First-principles data

Calculations on the Mg-Cd-Ag compound Mg₂CdAg₃ (space group P-3m1) with optB88-vdW (remark: doubtful: it includes the strain energy of another functional's geometry) yield a ΔH_mix relative to MgAg (Pm-3m) and CdAg (Pm-3m) of -13.39 meV atom⁻¹.